## gas-phase ion-pair formation e⁻ + Hdmae → (CH3)2NCHCH2OH⁺ + H⁻ + e⁻, parent molecule: 2-dimethylaminoethanol
r2SCAN-D4//ωB97X-D3(BJ) results
remark: not checked against measurements
thermochemical threshold E_th(0 K): 8.43 eV

## gas-phase dissociative ionization e⁻ + ScCp2 → ScCp + Cp⁺ + 2 e⁻
PBE0-D3(BJ)//ωB97X-D3(BJ) results
remark: not checked against measurements
thermochemical threshold E_th(0 K): 12.65 eV

## gas-phase dissociative electron attachment e⁻ + TiCl3(OSiMe3) → TiCl3 + OSiMe3⁻
B2GP-PLYP-D3(BJ)//ωB97X-D3(BJ) results
remark: not checked against measurements
thermochemical threshold E_th(0 K): 2.15 eV

## gas-phase dissociative ionization e⁻ + YCp3 → YCp2 + Cp⁺ + 2 e⁻
PBE0-D3(BJ)//ωB97X-D3(BJ) results
remark: not checked against measurements
thermochemical threshold E_th(0 K): 12.19 eV

## electron-attachment-induced fragmentation of vapor-phase CHF2CN into CF2CN⁻ and neutral H, parent molecule: difluoroacetonitrile
B2GP-PLYP-D3(BJ)//ωB97X-D3(BJ) results
remark: not checked against measurements
thermochemical threshold E_th(0 K): 2.12 eV

## the gas-phase dissociative ionization e⁻ + BMe2(NH3) → BMe(NH3) + CH3⁺ + 2 e⁻
B2GP-PLYP-D3(BJ)//ωB97X-D3(BJ) results
remark: not checked against measurements
thermochemical threshold E_th(0 K): 13.44 eV

## the gas-phase ion-pair formation e⁻ + Mo(iPrCp)H2 → MoH2⁺ (rearranged) + iPrCp⁻ + e⁻
B2GP-PLYP-D3(BJ)//ωB97X-D3(BJ) results
remark: not checked against measurements
thermochemical threshold E_th(0 K): 8.87 eV

## S⁻ + WCl⁺ ion-pair channel of gas-phase WSCl under electron impact
PBE0-D3(BJ)//ωB97X-D3(BJ) results
remark: not checked against measurements
thermochemical threshold E_th(0 K): 11.38 eV

## reaction VI(g) + e⁻ → V⁺(g) + I⁻(g) + e⁻
CCSD(T)//ωB97X-D3(BJ) results
remark: not checked against measurements
thermochemical threshold E_th(0 K): 6.71 eV

## F⁻ + Si(CF3)F⁺ ion-pair channel of gas-phase Si(CF3)F2 under electron impact
CCSD(T)//ωB97X-D3(BJ) results
remark: not checked against measurements
thermochemical threshold E_th(0 K): 11.50 eV

## electron-attachment-induced fragmentation of vapor-phase Ta(CF3)F4 into Ta(CF3)F3⁻ and neutral F
B2GP-PLYP-D3(BJ)//ωB97X-D3(BJ) results
remark: not checked against measurements
thermochemical threshold E_th(0 K): 4.05 eV

## CH⁺ formation from gas-phase CH2 (e⁻ + CH2 → CH⁺ + H + 2e⁻)
B2GP-PLYP-D3(BJ)//ωB97X-D3(BJ) results
remark: not checked against measurements
thermochemical threshold E_th(0 K): 15.10 eV